Computed values

formula, system, method, remark, result
otherwise H-covered Si(001)-2×1 with rebonded SB steps, "reaction Si2H6(g) → Si2H5* + H* (dissociative adsorption) at two neighbouring rebonded atoms at a step's foot (bare Si and bare Si), 4.73 nm² cell", transition-state theory on RPBE//r2SCAN+rVV10, r2SCAN+rVV10 missed its lab check on barriers, "log rate (base 10, s⁻¹ per free site) with the gas at 1 Torr as the initial state, at 400 °C 0.3; log rate (base 10, s⁻¹ per free site) with the gas at 1 Torr as the initial state, at 600 °C 0.8; log rate (base 10, s⁻¹ per free site) with the gas at 1 Torr as the initial state, at 800 °C 1.2; log rate (base 10, s⁻¹ per free site) with the gas at 1 Torr as the initial state, at 1000 °C 1.5"
α-cristobalite SiO2(101) with 4.9 single silanols per nm², "etch step (*O)2SiF2 + COF2(g) → (*O)SiF3 + *OCOF (COF2 breaking the Si-O back bond; once the site has reacted with 1 HF), 1.63 nm² cell", transition-state theory on rev-vdW-DF2//r2SCAN+rVV10, r2SCAN+rVV10 missed its lab check on barriers, log10 of the rate of passage through the TS in s⁻¹ per free site from the gas-phase reactant at 1 Torr and 25 °C -25.3; log10 of the rate of passage through the TS in s⁻¹ per free site from the gas-phase reactant at 1 Torr and 250 °C -14.3; log10 of the rate of passage through the TS in s⁻¹ per free site from the gas-phase reactant at 1 Torr and 600 °C -8.3; log10(k/s⁻¹) for barrier crossing from the adsorbed state at 25 °C -19.4; log10(k/s⁻¹) for barrier crossing from the adsorbed state at 250 °C -6.3; log10(k/s⁻¹) for barrier crossing from the adsorbed state at 600 °C 0.8